Crystal & System & Theory & Remark & Result \\
\hline
substitutional N on the O site in amorphous Ga-Zn-O (Ga:Zn = 5:1) & site: O, original bonds: O–Ga 1.84 Å, O–Ga 1.92 Å, O–Ga 1.96 Å & HSE06 & a learned potential made the glass; not checked against measurements, and a related check on crystals missed; a single hole may be bound too weakly; one site in one model & effective correlation energy U_eff 0.56 eV \\
methylated amorphous SiO2 (a model of SiOCH), with 2.8 Si-CH3 and 1.4 OH per nm² & isopropoxodimethylaluminium adsorbed, 1.45 nm² cell, gas at 10 Pa & transition-state theory on optB88-vdW//r²SCAN+rVV10 & not checked against measurements; one patch of a glass that a learned potential made; the slab may have a lower form & log₁₀ of the equilibrium fractional surface coverage of the undissociated molecule at 250 °C, reactions excluded -5.8 \\
4H-SiC & Au substituting for Si (Au_{Si}), 4H polytype, 1×10²⁰ cm⁻³ neutral defects on hexagonal Si sites, 3 unpaired electrons each & HSE06 (partly with r²SCAN force constants) + T-matrix and Boltzmann transport & the same calculation in r2SCAN missed its lab check; leaves out scattering by the defect's spin or reorientation; from a small supercell, whose images affect the defect strongly & mean phonon scattering rate at 2 THz due solely to defect-induced IFC changes 0.12 ns⁻¹; mean phonon scattering rate at 3 THz due solely to defect-induced IFC changes 0.71 ns⁻¹; mean phonon scattering rate at 4 THz due solely to defect-induced IFC changes 2.8 ns⁻¹; mean phonon scattering rate at 6 THz due solely to defect-induced IFC changes 42 ns⁻¹; mean phonon scattering rate at 8 THz due solely to defect-induced IFC changes 140 ns⁻¹; mean phonon scattering rate at 12 THz due solely to defect-induced IFC changes 85 ns⁻¹ \\
K–Ir pair (neutral atoms, isolated) & μ < 0 if Ir is δ−, lowest-energy electronic solution found & scalar-relativistic r²SCAN & - & dipole moment μ at an interatomic distance of 0.3 Å 4.39 D; dipole moment μ at an interatomic distance of 0.35 Å 3.81 D; dipole moment μ at an interatomic distance of 0.4 Å 3.32 D; dipole moment μ at an interatomic distance of 0.45 Å 2.28 D; dipole moment μ at an interatomic distance of 0.5 Å 0.90 D; dipole moment μ at an interatomic distance of 0.6 Å 0.04 D \\
the gas-phase ligand exchange IrCp(CO)2 + Al(CH3)3 → Ir(CH3)(CO)2 + Al(CH3)2Cp & - & ωB97M-V//ωB97X-D3(BJ) & not checked against measurements; one step's saddle wasn't found in DFT & enthalpy change at 298 K from the separated reactants to the singlet activated complex of step 1 of 2 103.5 kJ/mol \\
the aqueous cleavage of the Si-O bond of Si(OSi(OH)3)2(OH)-OSi(OH)3 (a cluster model of SiO2) by acid hydrolysis with H3O⁺ & 3 further explicit waters, etchant at 1 mol/L, associative path & ωB97M-V/SMD//B3LYP-D4 & this method missed its lab check; probably too high, as the hydronium must stay beside the bond & electronic energy of the exit-channel complex relative to the separated-reactant asymptote -30.3 kJ/mol \\
low-density amorphous structure of InGaZnO4 at 5.24 grams per cubic centimetre & Ga atom (bonded to 4 O; 3.75 Å from the defect) at interstitial H (charge -1; as H on metal; nearest metals In at 1.9 Å, In at 2.1 Å, Ga at 3.1 Å, Ga at 3.1 Å and Zn at 3.4 Å) & HSE06 on r²SCAN geometries & such values missed their lab check; a learned potential made the glass; usually not the lowest form at this charge & ⁷¹Ga quadrupolar coupling constant C_Q -9.3 MHz \\
β-Si3N4(0001) with 6.0 NH2 and 6.0 NH per nm² & etch step (*N)2SiF2 + H(g) → (*N)SiHF2 + *N• (H• breaking the Si-N back bond, from the Si side; once the site has reacted with 1 HF; the site also has a dative bond to *NH2), 1.50 nm² cell & transition-state theory on HSE06-D3(BJ)//r²SCAN+rVV10 & this method missed its lab check on barriers; a lower path may exist; semilocal DFT tends to lower or remove radicals' barriers & lg(r/s⁻¹) per free surface site at 25 °C, starting from the gas at a pressure of 1 Torr -7.4; lg(r/s⁻¹) per free surface site at 250 °C, starting from the gas at a pressure of 1 Torr -2.2; lg(r/s⁻¹) per free surface site at 600 °C, starting from the gas at a pressure of 1 Torr 0.5 \\